formula, symmetry, case, theory, VBM depth below vacuum [eV]
ZrSiN2F2, -, "(010) thin film, ~7 Å thick, indexed on the ordered crystal's axes", LDA, 6.1
aluminium niobate, #60, "(010)-oriented surface, 5.6 Å thick", r²SCAN+D3(BJ), 7.8